Calculated properties

* calcite-type AlBO3, temperature: 300: Boltzmann equation in PET-MAD, on a structure that the potential relaxed and DFT didn't mean phonon thermal conductivity κph at room temperature from the Peierls-Boltzmann equation with a learned interatomic potential 40.60 W/(m·K), lattice thermal conductivity along the most conductive direction at room temperature from the Boltzmann transport equation with a machine-learned potential 41.00 W/(m·K), lattice thermal conductivity along the least conductive direction at room temperature (BTE, machine-learned potential) 39.81 W/(m·K), ratio of largest to smallest principal lattice thermal conductivity at room temperature from the phonon Boltzmann equation with a machine-learnt potential 1.03, directionally averaged lattice thermal conductivity κL of the isotopically pure crystal at room temperature from the phonon BTE with an ML potential 41.18 W/(m·K), phonon ⟨Γ/ω⟩ at room temperature (MLIP, BTE) 0.59 %
* UMnPbSrO6 (Pc), temperature: 300: Boltzmann equation in PET-OMat, on a structure that the potential relaxed and DFT didn't mean phonon thermal conductivity κph at room temperature from the Peierls-Boltzmann equation with a learned interatomic potential 1.03 W/(m·K), lattice thermal conductivity along the most conductive direction at room temperature from the Boltzmann transport equation with a machine-learned potential 1.07 W/(m·K), lattice thermal conductivity along the least conductive direction at room temperature (BTE, machine-learned potential) 0.96 W/(m·K), ratio of largest to smallest principal lattice thermal conductivity at room temperature from the phonon Boltzmann equation with a machine-learnt potential 1.12, directionally averaged lattice thermal conductivity κL of the isotopically pure crystal at room temperature from the phonon BTE with an ML potential 1.03 W/(m·K), phonon ⟨Γ/ω⟩ at room temperature (MLIP, BTE) 7.22 %
* BeAlBS4 (I-4), temperature: 300, grain: 20: Boltzmann equation in PET-MAD, on a structure that the potential relaxed and DFT didn't mean phonon thermal conductivity κph at room temperature from the Peierls-Boltzmann equation with a learned interatomic potential 35.10 W/(m·K), lattice thermal conductivity along the most conductive direction at room temperature from the Boltzmann transport equation with a machine-learned potential 37.37 W/(m·K), lattice thermal conductivity along the least conductive direction at room temperature (BTE, machine-learned potential) 30.56 W/(m·K), ratio of largest to smallest principal lattice thermal conductivity at room temperature from the phonon Boltzmann equation with a machine-learnt potential 1.22, directionally averaged lattice thermal conductivity κL of the isotopically pure crystal at room temperature from the phonon BTE with an ML potential 35.88 W/(m·K), phonon ⟨Γ/ω⟩ at room temperature (MLIP, BTE) 0.45 %
* Ga2Zn2CaAs4 (P-3m1), temperature: 300: Boltzmann equation in PET-MAD, on a structure that the potential relaxed and DFT didn't mean phonon thermal conductivity κph at room temperature from the Peierls-Boltzmann equation with a learned interatomic potential 3.43 W/(m·K), lattice thermal conductivity along the most conductive direction at room temperature from the Boltzmann transport equation with a machine-learned potential 4.83 W/(m·K), lattice thermal conductivity along the least conductive direction at room temperature (BTE, machine-learned potential) 0.61 W/(m·K), ratio of largest to smallest principal lattice thermal conductivity at room temperature from the phonon Boltzmann equation with a machine-learnt potential 7.86, directionally averaged lattice thermal conductivity κL of the isotopically pure crystal at room temperature from the phonon BTE with an ML potential 3.48 W/(m·K), phonon ⟨Γ/ω⟩ at room temperature (MLIP, BTE) 2.13 %
* ZnSr2N2 (I4/mmm), temperature: 300: Boltzmann equation in PET-MAD, on a structure that the potential relaxed and DFT didn't mean phonon thermal conductivity κph at room temperature from the Peierls-Boltzmann equation with a learned interatomic potential 5.68 W/(m·K), lattice thermal conductivity along the most conductive direction at room temperature from the Boltzmann transport equation with a machine-learned potential 6.16 W/(m·K), lattice thermal conductivity along the least conductive direction at room temperature (BTE, machine-learned potential) 5.44 W/(m·K), ratio of largest to smallest principal lattice thermal conductivity at room temperature from the phonon Boltzmann equation with a machine-learnt potential 1.13, directionally averaged lattice thermal conductivity κL of the isotopically pure crystal at room temperature from the phonon BTE with an ML potential 5.80 W/(m·K), phonon ⟨Γ/ω⟩ at room temperature (MLIP, BTE) 2.40 %
* IrVB2O6 (R-3), temperature: 300, grain: 50: Boltzmann equation in PET-OMat, on a structure that the potential relaxed and DFT didn't mean phonon thermal conductivity κph at room temperature from the Peierls-Boltzmann equation with a learned interatomic potential 39.08 W/(m·K), lattice thermal conductivity along the most conductive direction at room temperature from the Boltzmann transport equation with a machine-learned potential 44.25 W/(m·K), lattice thermal conductivity along the least conductive direction at room temperature (BTE, machine-learned potential) 28.75 W/(m·K), ratio of largest to smallest principal lattice thermal conductivity at room temperature from the phonon Boltzmann equation with a machine-learnt potential 1.54, directionally averaged lattice thermal conductivity κL of the isotopically pure crystal at room temperature from the phonon BTE with an ML potential 39.52 W/(m·K), phonon ⟨Γ/ω⟩ at room temperature (MLIP, BTE) 0.52 %
* TmCaNaS3 (Imm2), temperature: 300: Boltzmann equation in PET-OMat, on a structure that the potential relaxed and DFT didn't mean phonon thermal conductivity κph at room temperature from the Peierls-Boltzmann equation with a learned interatomic potential 4.26 W/(m·K), lattice thermal conductivity along the most conductive direction at room temperature from the Boltzmann transport equation with a machine-learned potential 5.87 W/(m·K), lattice thermal conductivity along the least conductive direction at room temperature (BTE, machine-learned potential) 2.53 W/(m·K), ratio of largest to smallest principal lattice thermal conductivity at room temperature from the phonon Boltzmann equation with a machine-learnt potential 2.32, directionally averaged lattice thermal conductivity κL of the isotopically pure crystal at room temperature from the phonon BTE with an ML potential 4.28 W/(m·K), phonon ⟨Γ/ω⟩ at room temperature (MLIP, BTE) 2.34 %
* LiMgTa2S4Cl (P-6c2), temperature: 300: Boltzmann equation in PET-MAD, on a structure that the potential relaxed and DFT didn't mean phonon thermal conductivity κph at room temperature from the Peierls-Boltzmann equation with a learned interatomic potential 3.81 W/(m·K), directionally averaged lattice thermal conductivity κL of the isotopically pure crystal at room temperature from the phonon BTE with an ML potential 3.84 W/(m·K), phonon ⟨Γ/ω⟩ at room temperature (MLIP, BTE) 2.38 %, relative coherence contribution to the lattice thermal conductivity at room temperature (BTE, machine-learned potential) 7.52 %, fraction of the scattering of heat-carrying phonons arising from four-phonon (4ph) processes at room temperature in a Boltzmann transport calculation with a machine learning interatomic potential (MLIP) 7.6 %, κ-weighted median phonon MFP (MLIP, BTE, 300 K) 28.9 nm